[OFR2] Ge1 La2 Pd2 [Immm, #71]: E_f = -0.89 eV per atom
[r2SCAN meta-GGA] Pt1 Sc1 Y1 [P4/nmm, #129]: c-axis resistivity–mean free path product = 11.73 10⁻¹⁶ Ω m²
[M06] K2CdSiS3Te [Cm], on the lattice of Ag2CdSiS3Te: calculated VBM–CBM gap = 2.83 eV
[HSE06 hybrid DFT] Ga1 Rh1 S1 [Pmn2₁, #31], uniaxially strained by -2% along [010]: unit-cell edge length a = 2.928 angstrom, unit-cell parameter b = 5.287 angstrom, c = 6.190 angstrom, ρ = 7.093 g/cm^3, mean nearest-neighbour distance = 2.315 angstrom, minimum first-shell coordination distance d_min of S = 2.263 angstrom